Computed values

According to DFT-PBEsol, a substitutional Si impurity at the Ga site in ordered In0.5Ga0.5As0.5Sb0.5 in R3m, #160 (1 out of 7) has a density of states within about 0.4 eV of the Fermi level of 0.165 states/eV per atom. At the DFT-PBE level, a substitutional Bi impurity at the Hf site in ordered Hf0.5Zr0.5SiO4 in I-4m2, #119 (1 out of 4) (remark: doubtful) shows a substitution energy of 8.7 eV. According to PBE+D3(BJ), a two-dimensional crystal of 1T-hafnium disulfide in P-3m1, #164 (2 monolayers) has a mean electron mass of 0.43 m_e. At the DFT (LDA) level, a substitutional Nb impurity at the Zr site in ZrCo2 in Fd-3m, #227 (1 out of 8) shows a density of states within about 0.4 eV of the Fermi level of 1.216 states/eV per atom. At the PBE+D3(BJ) level, a substitutional As impurity at the Te site (site 1 of 2) in ordered In0.75Ga0.25Te0.5Se0.5 in P3m1, #156 (1 out of 8) (remark: doubtful: the moment doesn't fit the electron count, so bands are partly filled on this k-mesh) shows a calculated gap between filled and empty levels of 0.000 eV. At the PET-OMat-S (machine-learned potential) level, a neutral Sr vacancy defect (17-fold site) in Sr3Zn4Sb4 in C2/m, #12 (33-atom simulation cell, with respect to the elemental phases) shows a defect formation energy of 1.7 eV. At the PBEsol+D3(BJ) level, a neutral Sb vacancy defect in pyrargyrite (silver thioantimonite) (28-atom simulation cell, with respect to the elemental phases) (remark: doubtful: it includes the strain energy of another functional's geometry) shows a defect formation energy of 3.3 eV. At the DFT (LDA) level, the (1 0 0) surface of LaPdGa3 in I-4m2, #119 (film thickness 6.3 Å) shows a density of states within about 0.2 eV of the Fermi level of 0.601 states/eV per atom.